DFT results

Calculations on CeNI [P4/nmm, No. 129] with r2SCAN with spin–orbit coupling yield a valence-band spin splitting of 0.00 meV, a VB spin-splitting coefficient α of 0.00 eV Å, a conduction-band spin splitting of 0.00 meV and a conduction band spin splitting parameter αc of 0.00 eV Å.